crystal & symmetry & system & theory & remark & total sodium spin population [electrons] & total oxygen spin population [electrons] & total silicon spin population [electrons] & total zirconium spin population [electrons] \\
\hline
quartz (SiO$_2$) & P3$_2$21, #154 & $\mathrm{Zr_{Si}}$–$\mathrm{Na_{i}}$, 0 charge state, S = 1/2, symmetry close to C1 & PBEsol on HSE06 geometries & this charge is never the stable one & 0.01 & 0.37 & 0.05 & 0.57 \\